Computed values

Task: estimate the RPBE//rev-vdW-DF2 result for the ring-opening step cyclo[CCCCHCHCH]* -> CCHCHCHCC* on the Rh(100) surface.
Answer: activation energy from the adsorbed reactant 0.67 eV

Q: What does r²SCAN+rVV10//rev-vdW-DF2 give for SiHCl3* → SiHCl2* + Cl* on Si-terminated tetragonal MoSi2(112) with 8.1 Cl/nm² preadsorbed (1.24 nm² cell) (remark: the same calculation in rev-vdW-DF2 missed its lab check on clean surfaces' barriers; the surface itself rearranges; the layer has a lower arrangement that the search missed; the layer rearranges into a higher form than its reference, and a lower one may exist; may include a further rebuilding of the surface)?
A: The activation energy from the adsorbed reactant is 3.00 eV.

Task: estimate the r²SCAN+rVV10//rev-vdW-DF2 result for the reaction tmm* → CH2C(CH)CH2* + H* on Al-terminated NiAl(100) (tmm: trimethylenemethane) (remark: the same calculation in rev-vdW-DF2 missed its lab check).
Answer: activation energy from the adsorbed reactant 1.60 eV

Q: What does rev-vdW-DF2 give for the surface reaction SiH2I2* → SiHI2* + H* on the silicon-terminated (111) face of C54-phase TiSi2 at an initial N(CH3)2 coverage of 3.7 per nm² (1.36 nm² cell) (remark: this method missed its lab check on clean surfaces' barriers; it may split as it lands)?
A: The activation energy from the adsorbed reactant is 1.01 eV.